DFT results

formula; system; method; remark; result
β-phase Ga2O3 (C2/m) doped on O sites to H/(H + O) = 1.67 at.% (9.5×10²⁰ H atoms/cm³); uncharged dopants in a regular array, each next to 3 gallium atoms (1 in tetrahedral positions), r2SCAN lattice as before doping, mirror-only site symmetry, SOC ignored; LAK on r²SCAN geometries; "not checked against measurements; another form is close in energy, and other methods may prefer it"; "dopant-induced VB edge shift (host-core reference) -0.026 eV; retained spectral weight at the valence band maximum (VBM) 93 %; hydrogen character of the valence band edge 0.1 %; change in CBM energy due to doping, with the host atom cores as reference 0.097 eV; Bloch spectral weight of the CB edge 96 %; hydrogen character of the conduction band edge 1.1 %"
SiGe (F-43m) with Bi on 1.56% of the Si sites (3.7×10²⁰ cm⁻³); ordered alloy, periodic array of neutral dopants, at the undoped r2SCAN lattice, no spin-orbit coupling; DFT (r2SCAN); not checked against measurements; "dopant-induced VB edge shift (host-core reference) -0.014 eV; retained spectral weight at the valence band maximum (VBM) 99 %; bismuth character of the valence band edge 1.3 %; change in CBM energy due to doping, with the host atom cores as reference -0.041 eV; Bloch spectral weight of the CB edge 93 %; bismuth character of the conduction band edge 3.3 %"